Within r2SCAN, ScPdAl in Pnma, no. 62 is found to have a cell volume per atom of 17.6 Å^3/atom.

Pd2IrTe4 in R-3m was studied in r2SCAN+rVV10, where its mass density equals 9.33 g cm⁻³, its E_compound − E_competing phases equals 59 meV/atom, its cohesive energy equals 4.09 eV per atom and its density of states at the Fermi level equals 0.52 per eV per atom.

CoIBr in Cc was studied in r2SCAN+U+rVV10, where its net magnetic moment μ equals 0.00 Bohr magnetons per atom.

ScCrN2 in C2/c, no. 15 was studied in r2SCAN+rVV10, where its enthalpy of formation equals -1.58 eV per atom.

Within r2SCAN, ScNi4Au in F-43m, no. 216 (remark: the magnetic order is undecided) is found to have a net magnetic moment μ of 0.20 Bohr magnetons per atom.

YFe3Ir2 in P6/mmm, no. 191 was studied in PBE, where its highest magnetic moment on any atom equals 2.51 μB, its J_s equals 0.00 T, its magnitude of the spin polarisation P at the Fermi energy equals 0.0 % and its energy advantage of parallel spin alignment over the best alternative arrangement equals -55 meV per magnetic atom.

Within r2SCAN+U+rVV10, Fe2V3O8 in Cmc21, no. 36 is found to have an enthalpy of formation of -2.18 eV per atom.

Within r2SCAN, NiPt2Al2 in P4/m, no. 83 is found to have an enthalpy of formation of -0.78 eV per atom.

PrNiGe in Pnma, no. 62 was studied in PBE (remark: 4f moments left out), where its net magnetic moment μ equals 0.00 Bohr magnetons per atom.

Within r2SCAN+rVV10, KNb3O4N2 in Amm2, no. 38 is found to have a cell volume per atom of 15.7 Å^3/atom.

Ta2O3Cl4 in C2/m, no. 12 was studied in r2SCAN+D4, where its net magnetic moment μ equals 0.00 Bohr magnetons per atom.

Rb2Zn2O3 in C2/m, no. 12 was studied in r2SCAN, where its enthalpy of formation equals -1.50 eV per atom.